Computed values

m-HfO2, Y–W defect pair (Y(Hf)–W(Hf)), in its lowest form at each charge
functional: DD-r2SCAN
remark: not checked against measurements
relaxation volume in charge state 0: 2.3 Å³

gas-phase dissociative ionization e⁻ + CoH(cod) → CoH + cod⁺ + 2 e⁻, cod: 1,5-cyclooctadiene
functional: r2SCAN-D4//ωB97X-D3(BJ)
remark: not checked against measurements; a ground state's spin is unsure
thermodynamic threshold (T = 0 K): 10.31 eV